Simulation summary

When tetragonal Ni3Pt2 in I4/mmm is calculated with r²SCAN, the states at Fermi level with spin-orbit coupling is 1.10 per eV per atom and the cohesive energy with spin-orbit coupling is 4.82 eV/atom. We ran HSE06 on monoclinic SrPb2O2Se in P21/m and found that its computed band gap is 2.61 eV. When Mg5Zn2Al in P63/mmc is calculated with r²SCAN, the field gradient Vzz (Zn) is -2.19 ×10²¹ V/m², the field gradient's asymmetry (Zn) is 0.00, the quadrupole coupling size (Zn) is 6.47 MHz, the highest NQR line (Zn) is 1.94 MHz, the field gradient Vzz (Al) is -1.41 ×10²¹ V/m² and the field gradient's asymmetry (Al) is 0.00. When Tb3FeAlS7 in P63 is calculated with r²SCAN, the mean Bader basin volume (Tb) is 16.1 Å³, the mean Bader basin volume (Fe) is 10.6 Å³, the mean Bader basin volume (Al) is 4.9 Å³ and the mean Bader basin volume (S) is 26.2 Å³.